Calculated properties

1. (10-10) surface of GaN with one NH2 group bound to each outermost gallium atom and one hydrogen atom to each outermost nitrogen atom, surface N atom (bonded to 2 H and Ga, and to Mo of the adsorbate; 0.1 Å above the adsorbate-free surface's top heavy atom) beside intact adsorbed MoO2Cl2, coverage 1.01 per nm²: HSE06 ΔSCF on r²SCAN+rVV10 geometries (remark: its lab check passed, but had no case like this) binding energy E_b of the nitrogen 1s level with respect to the vacuum level of the surface without adsorbates (calibrated to one measured line) 402.39 eV, N 1s CLS relative to the substrate component 1.21 eV
2. the reaction TaF5* → TaF4* + F* on Al-terminated Al3Ta(110) precovered with 3.6 CH3CH(CH2)CH3 per nm², 1.4 nm² cell: optB88-vdW//rev-vdW-DF2 (remark: the same calculation in rev-vdW-DF2 missed its lab check on clean surfaces' barriers; the layer rearranges into a higher form than its reference, and a lower one may exist) TS energy shift, covered minus clean surface, gas-referenced 0.95 eV
3. vapor-phase conversion of ScCl3 and Ga(CH3)3 into Sc(CH3)Cl2 and Ga(CH3)2Cl by exchange of ligands: ωB97X-D3(BJ) change in entropy from reactants to products at 298 K and 1 bar 24.1 J/(mol K), zero-point vibrational energy contribution to the heat of reaction -3.5 kJ mol⁻¹
4. diffusion of the pair of substitutional P and a vacancy on Si sites along the (131) twin boundary in C54 TiSi2, with a the shortest axis and c the longest: PBEsol (remark: not checked against measurements) migration barrier E_m, [10-1] direction 1.73 eV, migration energy in the plane, orthogonal to [10-1] 1.73 eV, minimum migration barrier over directions, relative to the bulk value 1.06 eV, migration barrier in the easiest direction minus the bulk's, plus the segregation energy -0.24 eV
5. In-centred dangling bond with As₂O₂ back-bonding near the In-terminated InAs(001)/Al2O3 interface, 1.0 Å into the InAs from interface 1, the upper cation-terminated (001) face of InAs against Al2O3, total charge 0, reaction: In-H → bare In + H in a nearby bond: HISS + transition-state theory with a kT/h prefactor (remark: one path at one site in one model; the bonds that change differ from those named; an end point may not be fully relaxed; more than one step, with one saddle converged; the path dips below its start; HSE06 and r2SCAN have different tops; not checked against measurements) log10 k_f (k_f in s⁻¹, ZPE-corrected) at 125 °C -3.8, log10 k_f (k_f in s⁻¹, ZPE-corrected) at 400 °C 3.2
6. the reactant complex of the gas-phase ligand exchange Al(CH3)2Cl + SiH2I2 → Al(CH3)ClI + SiH2ICH3, singlet: ωB97X-D3(BJ) S_rel (298 K, 1 bar, separated reactants as zero) -163.6 J/(mol K), net charge of the first reactant fragment from Hirshfeld population analysis -0.21 e
7. amorphous gallium zinc oxide with an atomic Ga:Zn ratio of 1:1, O atom (bonded to 2 Ga and 1 Zn; 2.84 Å from the defect) at an O vacancy (charge 0; the missing O was bonded to 2 Ga and 1 Zn; nearest metals Ga at 1.5 Å, Ga at 1.6 Å, Zn at 2.3 Å, Zn at 3.3 Å and Ga at 3.6 Å): LAK on r²SCAN geometries (remark: such values missed their lab check; a learned potential made the glass) nuclear quadrupole coupling constant C_Q of ¹⁷O 3.74 MHz
8. amorphous In-Ga-Zn oxide (In:Ga:Zn = 3:2:1), O atom (of those within 4 Å) whose 1s level changes most at an O vacancy holding one H (charge -1; with two electrons trapped on metals): HSE06 ΔSCF on r²SCAN geometries (remark: not checked against measurements; a learned potential made the glass; without the cell's charged background, about 0.2 eV higher per unit of positive charge; most sites may ionize in a larger cell; some sites include a lasting rearrangement of the glass; most sites are probably less stable than at charge +1) O 1s core-level binding energy shift relative to the O average in the defect-free film, averaged over the 3 sites bonded to 3 In and 1 Zn -0.18 eV, O 1s BE shift vs. the defect-free film's O mean (average of the 5 sites with 1 In, 1 Ga, and 1 Zn nearest neighbors) -0.46 eV
9. alpha-Al2O3, S dopant on an O site, charge +4, S relaxed off the site, like an interstitial beside a vacancy, no free-carrier scattering, 1e20 defects/cm³, averaged over directions: HSE06 (partly with r²SCAN force constants) + T-matrix and Boltzmann transport (remark: the same calculation in r2SCAN missed its lab check on dopants that give free carriers; the defect's scattering is probably a little low) κ_L (300 K, defect IFC perturbation only) 23.3 W m⁻¹ K⁻¹
10. B-Ta2O5 (C2/c), interstitial Co, in the growth that favours it most, with chemical potentials relative to the elements of 0 eV for Co: r²SCAN with HSE06 band edges (remark: a lower state may be missing; an unsure finite-size correction; not checked against measurements) charge-state +5 formation energy (E_F at the VB maximum) -9.06 eV
11. uncovered (10-10) surface of hexagonal wurtzite-type ZnO, ordered monolayer of the carboxylic acid C13H10O2 (R-COOH → RCOO* + H*, R = biphenyl-4-yl, H* on a surface anion), 3.98 molecules per nm², 2 per cell: rev-vdW-DF2 (remark: this kind of calculation missed its lab check; such tilts were far too large) average angle between the molecular tails and the surface normal 34 °
12. clean GaAs(111)A-(2×2) surface, reaction PH3(g) → PH2* + H* (dissociative adsorption; PH2 goes to the Ga atom and H to the As atom) at two bonded surface atoms (bare Ga and bare As), 1.66 nm² cell: r²SCAN+rVV10 (remark: not checked against measurements) ΔE_ads before reaction (negative if bound) -0.54 eV, ΔE_rxn from the separated reactants to the product -0.32 eV
13. trimethylsilylated α-cristobalite SiO2(101) (2.4 OSiMe3/nm², 2.4 OH/nm²), one impact of a neutral 25 eV Ar atom, incident along the normal, on a line that passes 1.79 Å from H 0.4 Å above the top and 1.19 Å from H 0.1 Å below the top, slab at 0 K, at the moment of the greatest force on the projectile: PBEsol on r²SCAN geometries (remark: not checked against measurements; one trajectory, not a mean) relative potential energy (reference: substrate at rest, projectile far from the surface) 13.03 eV
14. HfZrO4 (Pc), Y on Hf's site next to a vacancy of O, polar orthorhombic phase, Hf and Zr in alternate (001) planes, charge 0, spin 1/2, on the O site with 2 Hf and 1 Zr at a mean 2.11 Å, about C1 symmetry: PBEsol on HSE06 geometries spin population summed over all Hf atoms 0.16 electrons, spin population summed over all O atoms 0.35 electrons, spin population summed over all Y atoms 0.18 electrons, spin population summed over all Zr atoms 0.31 electrons
15. pristine Ir(111), surface Ir atom (bonded to H and 9 Ir, and to Si of the adsorbate; 0.2 Å above the adsorbate-free surface's top heavy atom) beside reacted SiH2(NHtBu)2 (split into C8H20N2Si (on Ir) and 2 × H (on Ir)), coverage 0.63 per nm²: RPBE ΔSCF on r²SCAN+rVV10 geometries (remark: its lab check passed, but had no case like this; other products may be lower) Ir 4f7/2 binding energy (referenced to the Fermi level, calibrated to one measured line) 60.59 eV, Ir 4f7/2 CLS relative to the substrate component -0.22 eV
16. gaseous SiH2F, name: fluorosilyl radical: G0W0@ωB97X-D3(BJ)//ωB97X-D3(BJ) (remark: not checked against measurements) binding energy of occupied level 1, counted from the highest, with levels of like energy grouped 9.3 eV, binding energy of occupied level 2, counted from the highest, with levels of like energy grouped 12.8 eV, binding energy of occupied level 3, counted from the highest, with levels of like energy grouped 13.2 eV, binding energy of occupied level 4, counted from the highest, with levels of like energy grouped 15.5 eV, binding energy of occupied level 5, counted from the highest, with levels of like energy grouped 16.1 eV, binding energy of occupied level 6, counted from the highest, with levels of like energy grouped 16.4 eV
17. adsorbate-free Si(001)-(2x1), band of the antisymmetric Sn-H stretch of SnH3 bonded to Ge (one mode per cell) at the reacting site after the step SnH4(g) → SnH3* + H* (at neighbouring atoms of two dimers in one row (bare Ge and bare Ge)), 2.4 nm² cell: PBEsol (remark: not checked against measurements; the product may have lower forms) surface-normal component of the infrared intensity per cell 6.5 km/mol
18. the aqueous oxidation of the Si-Si bond of SiH2(OH)-SiH3 (a cluster model of silicon) by H2O2 with HF, 3 further explicit waters, etchant at 1 mol/L, its parts already together, multistep oxidation: ωB97M-V/SMD//B3LYP-D4 (remark: this method missed its lab check) reactant-complex free energy at 25 °C, referenced to the free reactants 18.3 kJ mol⁻¹, ΔG‡(TS1) relative to separated reactants (Si–O formation + 5 H transfers, 25 °C) 64.4 kJ mol⁻¹, relative Gibbs energy of the intermediate adduct (25 °C, separated reactants taken as zero) 40.0 kJ mol⁻¹, G_rel of TS2 (Si–O formation, Si–Si and O–O scission, 2 × H transfer, 25 °C, zero at isolated reactants) 99.8 kJ mol⁻¹, Gibbs energy ΔG of the post-reactive complex relative to the reactants at infinite separation (25 °C) -516.3 kJ mol⁻¹
19. In(OH)2(H2O)-OIn(OH)2(H2O) cluster model of In2O3 at the second transition state of indium–oxygen bond scission by H2PO4⁻ in aqueous medium, 3 further explicit waters, etchant at 1 mol/L, a path on which the metal first binds the new group; at this point: In-O breaks: ωB97M-V/SMD//B3LYP-D4 Wiberg bond index (WBI) for the In-O bond to the departing group 0.08, net atomic charge of the indium centre from intrinsic atomic orbitals 1.57 e, leaving-oxygen IAO charge -0.92 e
20. entrance-channel complex of the gas-phase TiH2F2 + BH3 → TiH3F + BH2F exchange reaction, singlet: PBE0-D3(BJ)//ωB97X-D3(BJ) (remark: not checked against measurements) relative enthalpy at 298 K (vs. separated reactants) -223.1 kJ mol⁻¹
21. atomic silicon (one atom) on free-standing pristine ML 1H-WS2, at the transition state for passing through: HSE06-D3(BJ) on r²SCAN+rVV10 geometries (remark: bonds of the sheet break open) calculated band gap at Γ for a periodic sheet of 81 atoms 1.02 eV
22. oxidative addition of SiH2Cl2 to Rh(acac)(cod) in the gas phase, giving Rh(SiH2Cl)(acac)(cod)Cl, acac: acetylacetonate, cod: 1,5-cyclooctadiene: r²SCAN-D4//ωB97X-D3(BJ) (remark: the same calculation in ωB97M-V missed its lab check on transition metals' reaction enthalpies; a species has a lower, rearranged form) molar reaction enthalpy Δ_rH at T = 298 K 17.1 kJ mol⁻¹
23. N replacing O near the interface of an amorphous HfO2 layer on amorphous InGaZn4O7, 2.8 Å into the amorphous HfO2 from interface 2, at a site bonded to 3 Hf + 1 Zn, Fermi level at the VBM of amorphous InGaZn4O7, against N2 molecules and O2 molecules: HISS (remark: one site in one model; includes a wider rearrangement of the stack; not converged with the cell's size; not checked against measurements) defect formation energy in charge state +5 -7.14 eV, defect formation energy in charge state +4 -4.91 eV, defect formation energy in charge state +1 2.43 eV
24. AlSb (110) surface, otherwise clean, reaction C2H5* + H* → C2H6(g) (recombinative desorption) at two bonded surface atoms (Al-C2H5 and Sb-H), 1.61 nm² cell: ωB97M-V//r²SCAN+rVV10 (remark: r2SCAN+rVV10 missed its lab check on barriers) energy barrier 1.43 eV, barrier for the back reaction of the adsorbed products 1.78 eV